First-principles data

formula, case, functional, remark, O 1s BE shift (initial state only) vs. mean O BE of the defect-free film [eV], initial-state O 1s core-level binding energy shift relative to the same atom in the defect-free structure [eV]
amorphous In2O3, "O atom (bonded to 4 In; 3.13 Å from the defect) at an O vacancy holding one H (charge +1; as H on metal; the missing O was bonded to 4 In; nearest metals In at 2.0 Å, In at 2.3 Å, In at 2.4 Å, In at 2.8 Å and In at 4.0 Å)", r2SCAN meta-GGA, "not checked against measurements; a learned potential made the glass; without the cell's charged background, about 0.2 eV higher per unit of positive charge; with the core hole its sign may differ", -0.10, 0.23
amorphous Ga2O3, "O atom (bonded to 3 Ga; 2.98 Å from the defect) at interstitial H (charge -1; as a hydroxyl; nearest metals Ga at 2.5 Å, Ga at 2.5 Å, Ga at 2.7 Å, Ga at 3.2 Å and Ga at 3.2 Å)", r2SCAN meta-GGA, "not checked against measurements; a learned potential made the glass; metals trap two of the electrons; without the cell's charged background, about 0.2 eV higher per unit of positive charge; with the core hole its sign may differ", -0.10, -0.02